1. FeOBr in Pmmn, no. 59: r2SCAN+rVV10 total magnetic moment per atom 0.00 Bohr magnetons per atom
2. PbI2 in P63/mmc: DFT-r2SCAN total magnetic moment per atom 0.00 Bohr magnetons per atom
3. Ti2LiCl6 in P-31m, no. 162: rev-vdW-DF2 (remark: the magnetic order is undecided) total magnetic moment per atom 0.33 Bohr magnetons per atom
4. CaFeO3 in Imma: r2SCAN+U total magnetic moment per atom 0.80 Bohr magnetons per atom
5. YGd2H4 in I4/mmm, no. 139: DFT-r2SCAN total magnetic moment per atom 2.31 Bohr magnetons per atom
6. Co4Ag3O8 in R-3m, no. 166: DFT-r2SCAN total magnetic moment per atom 0.00 Bohr magnetons per atom
7. ordered CsIn0.5Al0.5F3 in Fm-3m, no. 225: DFT-r2SCAN total magnetic moment per atom 0.00 Bohr magnetons per atom
8. Nd2MgSiO6 in P21/c: DFT-PBE (remark: 4f moments left out) total magnetic moment per atom 0.00 Bohr magnetons per atom
9. CoCrO5P in Pnma, no. 62: r2SCAN+U total magnetic moment per atom 0.00 Bohr magnetons per atom
10. NiBa8 in P-6m2, no. 187: DFT-r2SCAN total magnetic moment per atom 0.00 Bohr magnetons per atom
11. YLiB4 in Cmmm, no. 65: DFT-r2SCAN total magnetic moment per atom 0.00 Bohr magnetons per atom
12. CrSeBr in P3m1, no. 156: DFT-PBE total magnetic moment per atom 1.00 Bohr magnetons per atom
13. CrFeNiO4 in Imma, no. 74: DFT-r2SCAN total magnetic moment per atom 0.00 Bohr magnetons per atom [experimental value: CrFeNiO4 (Fd-3m): saturation moment per atom 0.11 μB (per formula unit, saturation at 0 K, magnetization)]
14. Os2TaGd in Fm-3m, no. 225: DFT-r2SCAN (remark: the magnetic order is undecided) total magnetic moment per atom 1.75 Bohr magnetons per atom
15. TiRbF4 in Imma, no. 74: DFT-r2SCAN total magnetic moment per atom 0.00 Bohr magnetons per atom
16. beta-CuPd: DFT-r2SCAN total magnetic moment per atom 0.00 Bohr magnetons per atom
17. Tl-2201 (CuBa2Tl2O6) in I4/mmm, no. 139: DFT-r2SCAN total magnetic moment per atom 0.00 Bohr magnetons per atom
18. PbSiO3 in Pna2_1, no. 33: DFT-r2SCAN total magnetic moment per atom 0.00 Bohr magnetons per atom
19. AuPd2Eu in P4/mmm, no. 123: DFT-r2SCAN total magnetic moment per atom 0.00 Bohr magnetons per atom
20. Li2HfTaO4 in I-4m2: DFT-r2SCAN total magnetic moment per atom 0.00 Bohr magnetons per atom
21. LaAuO3 in C2/m: DFT-r2SCAN total magnetic moment per atom 0.00 Bohr magnetons per atom
22. BaFe2O4 in F-43m: r2SCAN+U total magnetic moment per atom 0.00 Bohr magnetons per atom
23. LuCrF5 in C2/c: r2SCAN+U+rVV10 (remark: the magnetic order is undecided) total magnetic moment per atom 0.57 Bohr magnetons per atom
24. alpha-P4S5: r2SCAN+D4 total magnetic moment per atom 0.00 Bohr magnetons per atom
25. USiS in P4/nmm, no. 129: DFT-r2SCAN (remark: the magnetic order is undecided) total magnetic moment per atom 0.00 Bohr magnetons per atom
26. MnF2 in Pbcn, no. 60: DFT-r2SCAN total magnetic moment per atom 0.00 Bohr magnetons per atom
27. Mo2K3Br9 in P6_3/m, no. 176: r2SCAN+rVV10 total magnetic moment per atom 0.00 Bohr magnetons per atom
28. Ca3K2Ge8 in C2/m, no. 12: DFT-r2SCAN total magnetic moment per atom 0.00 Bohr magnetons per atom
29. Na5PuO6 in C2/m: DFT-r2SCAN (remark: the magnetic order is undecided) total magnetic moment per atom 0.08 Bohr magnetons per atom
30. TaThLuO6 in P-6, no. 174: DFT-r2SCAN total magnetic moment per atom 0.00 Bohr magnetons per atom
31. MnSrO2 in Pmmn, no. 59: r2SCAN+U total magnetic moment per atom 0.00 Bohr magnetons per atom
32. Ag2Mg3 in P4_132, no. 213: DFT-r2SCAN total magnetic moment per atom 0.00 Bohr magnetons per atom